DFT results

Crystal & Case & Method & Result \\
\hline
gaseous GeCl2(OEt) & name: dichloro(ethoxo)germanium & ωB97X-D3(BJ) & shortest Ge-Cl distance (center to ligand) 2.144 Å; longest Ge-Cl distance (center to ligand) 2.164 Å; Ge-O distance 1.763 Å; Cl-Ge-Cl angle 109 degrees; smallest Cl-Ge-O angle 105 degrees; largest Cl-Ge-O angle 108 degrees \\
gaseous GeCl3(NEtMe)⁻ & doublet, anion of: trichloro(ethylmethylamino)germane & ωB97X-D3(BJ) & shortest Ge-Cl distance (center to ligand) 2.257 Å; longest Ge-Cl distance (center to ligand) 2.387 Å; Ge-N distance 1.856 Å; smallest Cl-Ge-Cl angle 99 degrees; largest Cl-Ge-Cl angle 148 degrees; smallest Cl-Ge-N angle 99 degrees \\
gaseous GeCl3(NHMe) & - & PBE0-D3(BJ) & shortest Ge-Cl distance (centre to ligand) 2.123 Å; longest Ge-Cl distance (centre to ligand) 2.141 Å; Ge-N distance (centre to ligand) 1.794 Å; intrinsic atomic orbital charge on the central Ge 1.12 e; Bader charge on the central Ge 2.04 e \\